First-principles data

isolated Cu adatom on two pseudomorphic Rh layers grown on Cu(111) / GGA-PBEsol (remark: the same calculation in r2SCAN+rVV10 missed its lab check on metal adatoms; the adatom is partly embedded, or the surface buckles under it; probably depends on the cell's size; the added element's arrangement is assumed) / adsorption energy from the free atom (negative if bound) -4.048 eV
C_1 on Ru(0001) / GGA-PBEsol (remark: not checked against measurements) / adsorption energy from the free atom (negative if bound) -8.269 eV